Calculated properties

At the optB88-vdW level, Au3 Hf2 Rh1 (space group P4mm, tetragonal) shows a density of states within about 0.4 eV of the Fermi level of 0.448 states/eV per atom. At the r2SCAN meta-GGA level, a neutral O monovacancy (2-fold site) in K3 Mn2 O8 (space group R-3m, rhombohedral) (26-atom simulation cell) shows a density of states within about 0.4 eV of the Fermi level of 0.394 states/eV per atom, a spin polarisation near the Fermi level of 97.95 % and a net spin moment of the cell of 4 μB. According to r2SCAN meta-GGA, Cd substituting for Cu in Pd5AuCu2 (space group I4/mmm) (12.5% Cd) has a density of states within about 0.4 eV of the Fermi level of 0.794 states/eV per atom. At the vdW-DF-C09 level, a neutral C monovacancy (next to 3 Nb and 1 Si) in C2 Nb1 Si1 (space group Pmn21, orthorhombic) (32-atom simulation cell) shows a density of states within about 0.4 eV of the Fermi level of 0.447 states/eV per atom. According to optB88-vdW, a neutral Sb vacancy in Rh2PdSb (space group I4/mmm) (32-atom cell) has a density of states within about 0.4 eV of the Fermi level of 1.106 states/eV per atom. According to HSE03, C at the O position in Ba1 La1 O1 (space group P4/nmm, tetragonal) (1 out of 8) has a density of states within about 0.4 eV of the Fermi level of 0.896 states/eV per atom. According to HSE06 hybrid DFT, Sn substituting for Al in NiCuZnAl (space group P4mm) (1 in 8) has a density of states within about 0.4 eV of the Fermi level of 0.259 states/eV per atom. According to DFT-LDA, Pu1 Si1 (space group Pnma, orthorhombic) has a density of states within about 0.4 eV of the Fermi level of 2.891 states/eV per atom, a spin polarisation near the Fermi level of 79.53 % and a largest spin moment on one atom of 4.899 μB. According to r2SCAN meta-GGA, Al at the Mo position in Mo1 P1 (space group P3m1, trigonal) (1 out of 18) has a density of states within about 0.4 eV of the Fermi level of 0.381 states/eV per atom. At the HSE06 hybrid DFT level, Nb at the Sn position in Co1 Sn2 (space group I4/mcm, tetragonal) (doped with 6.25% niobium) shows a density of states within about 0.4 eV of the Fermi level of 0.350 states/eV per atom. At the EV93 level, Bi1 Cd1 Hf1 (space group Fmmm, orthorhombic) shows a density of states within about 0.4 eV of the Fermi level of 0.494 states/eV per atom. According to HSE06 hybrid DFT, vanadium at the Ta position in Mo3 Ta1 W1 (space group I4mm, tetragonal) (doped with 20% vanadium) has a density of states within about 0.4 eV of the Fermi level of 0.325 states/eV per atom.